Computed values

Within r2SCAN meta-GGA, Ca2Rh4SbAs3 [P-4m2] is found to have a heat of formation of -0.78 eV atom⁻¹.

Within r2SCAN meta-GGA, Zr$_{2}$NbRu$_{5}$B$_{2}$ [P4/mbm, No. 127] is found to have a heat of formation of -0.69 eV atom⁻¹.

Tl$_{4}$Pa$_{3}$NpO$_{12}$ [Im$\bar{3}$m, No. 229] was studied in r2SCAN meta-GGA, where its heat of formation equals -2.85 eV atom⁻¹.

Rb$_{4}$YAc$_{3}$Se$_{8}$ [R$\bar{3}$m, No. 166] was studied in r2SCAN+rVV10, where its heat of formation equals -2.06 eV atom⁻¹.

Rb$_{2}$Ga$_{3}$ [I4/mmm, No. 139] was studied in r2SCAN meta-GGA, where its heat of formation equals -0.21 eV atom⁻¹.

Within r2SCAN+rVV10, RbKSb2S4 [C2] is found to have a heat of formation of -0.86 eV atom⁻¹.

Y$_{3}$Fe$_{6}$Co$_{2}$Ni [R$\bar{3}$m, No. 166] was studied in r2SCAN meta-GGA, where its heat of formation equals -0.07 eV atom⁻¹.

Within r2SCAN meta-GGA, Pt5GeSb [P4/mmm] is found to have a heat of formation of -0.28 eV atom⁻¹.

Within r2SCAN+rVV10, Cs$_{2}$NaGeCl$_{5}$ [Cmc2$_{1}$, No. 36] is found to have a heat of formation of -1.82 eV atom⁻¹.

Within r2SCAN+rVV10, NpHfS$_{4}$ [C2/m, No. 12] is found to have a heat of formation of -1.75 eV atom⁻¹.

Within r2SCAN meta-GGA, Ba2TbTaO6 [Fm-3m] is found to have a heat of formation of -3.47 eV atom⁻¹.

Au$_{6}$InAl [C2/m, No. 12] was studied in r2SCAN meta-GGA, where its heat of formation equals -0.15 eV atom⁻¹.